Mg3CdZn4Se8 [P3m1, No. 156] | PET-OMAD-S (machine-learned potential) | elastic tensor component C44: 15.07 GPa | Voigt-Reuss-Hill Poisson ratio ν_VRH: 0.343 | polycrystalline longitudinal sound velocity: 4.140 km/s | transverse elastic wave velocity in the polycrystal: 2.022 km/s | elastic-constant Debye temperature T_D: 233.0 K
Ga4PAs2Sb [Pmm2], on the lattice of Al4PAs2Sb | r²SCAN | average nearest-neighbor distance: 2.443 Å | avg. NN distance at the Ga site (4 neighbors): 2.492 Å